compound  space group  case  theory  remark  result
BaBi2OSr3  Immm  -  PBEsol  -  transverse acoustic velocity v_T in polycrystalline form 1.984 km/s; Debye temperature from elastic wave velocities 205.7 K
GaI3Na2  Immm  -  LDA  -  volume per atom 31.7 Å3/atom
AsB3GaN3  P3m1  -  HSE06  -  isotropic shear modulus μ (Hill approximation) 138.7 GPa; Hill-averaged Young's modulus 346.1 GPa; C11 388.3 GPa; C12 162.1 GPa; C13 82.03 GPa; C33 649.6 GPa
TaCoSi  Cmcm  -  HSE06  doubtful: it includes the strain energy of another functional's geometry  formation energy per atom -0.52 eV atom⁻¹
cubic perovskite BaNbO3  Pm-3m  -  r2SCAN  -  e-ph coupling constant 0.217; mean free path of electrons at 300 K 15.40 nm
Ca4IrN4Rh2Ru  Fmmm  -  LDA  doubtful: it includes the strain energy of another functional's geometry  mixing enthalpy with respect to Pmmm Ca2IrRhN2 and Pmmm Ca2RuRhN2 -5.840 meV per atom
AuCuSc10  I4/mmm  -  PET-OMat-S (machine-learned potential)  -  bulk modulus B_0 55 GPa
ZrPtNi4  F-43m  at 2.5 GPa  HSE06  -  volume per atom 12.5 Å3/atom
BaMg2O8P2  P-3  -  mBEEF  -  volume per atom 15.3 Å3/atom
ordered MnAs1.5P2.5  P1  -  r2SCAN  -  formation energy per atom -0.19 eV atom⁻¹
V3ZrS5Te3  P3m1  -  LDA  doubtful: it includes the strain energy of another functional's geometry  formation energy per atom -0.84 eV atom⁻¹
GaZr5  P4/mmm  -  PBEsol  without LO-TO splitting  maximum zone-center phonon frequency (no LO-TO splitting) 200 cm⁻¹
ordered Rb2Se0.5S2.5  Cm  -  TM  -  formation energy per atom -0.93 eV atom⁻¹
Al5AsN2P2  I-4m2  at 6 GPa  r2SCAN  -  volume per atom 15.3 Å3/atom
Mg2Se4Si  Fd-3m  -  PBEsol  without LO-TO splitting  maximum zone-center phonon frequency (no LO-TO splitting) 385 cm⁻¹
Br6CsLi4Rb  C2/m  -  PET-MAD-S 1.6 (machine-learned potential)  without LO-TO splitting  maximum zone-center phonon frequency (no LO-TO splitting) 331 cm⁻¹